Calculated properties

Compound & Symmetry & System & Theory & Result \\
\hline
N$_{6}$TiVW$_{4}$ & Pm & point defect O$_\text{N}$ (site 4 of 6), 1 in 12 & DFT-HSE06 & D(E) averaged from about 0.4 eV below to about 0.4 eV above E$_{F}$ 0.387 states/eV per atom \\
GaNi$_{9}$V$_{2}$ & P4/mmm & point defect Zn$_\text{Ga}$, 1 in 4 & DFT-r2SCAN & D(E) averaged from about 0.4 eV below to about 0.4 eV above E$_{F}$ 0.831 states/eV per atom; spin polarization near E$_{F}$ 26.72 %; highest spin moment of any atom 0.376 μB \\
AuF$_{4}$Sr & I4/mcm & neutral point defect Au$_\text{Sr}$, 24-atom cell & DFT-PBEsol & D(E) averaged from about 0.4 eV below to about 0.4 eV above E$_{F}$ 0.433 states/eV per atom \\
Ca$_{2}$HfIr$_{3}$ & P6$_{3}$/mmc & neutral point defect V$_\text{Ca}$, 36-atom cell & HSE12 & D(E) averaged from about 0.4 eV below to about 0.4 eV above E$_{F}$ 0.399 states/eV per atom \\
Pd$_{4}$SiSr & Pmma & neutral point defect Sr$_\text{i}$, 24-atom cell & DFT-HSE06 & D(E) averaged from about 0.4 eV below to about 0.4 eV above E$_{F}$ 0.316 states/eV per atom \\
keithconnite (Pd$_{20}$Te$_{7}$) & - & point defect Ag$_\text{Pd}$ (site 3 of 4), 1 in 20 & r2SCAN+rVV10 & D(E) averaged from about 0.4 eV below to about 0.4 eV above E$_{F}$ 0.421 states/eV per atom \\
Au$_{3}$Cu$_{5}$Sn$_{8}$ & P$\bar{3}$m1 & neutral point defect H$_\text{i}$, 48-atom cell & DFT-r2SCAN & D(E) averaged from about 0.4 eV below to about 0.4 eV above E$_{F}$ 0.316 states/eV per atom \\
alpha-Sr2VO4 & I4/mmm & Ta substituting for V, 1 in 5 & vdW-DF2 & D(E) averaged from about 0.4 eV below to about 0.4 eV above E$_{F}$ 0.246 states/eV per atom; spin polarization near E$_{F}$ 81.75 %; net spin magnetization integrated over the cell 4.609 μB; highest spin moment of any atom 1.035 μB \\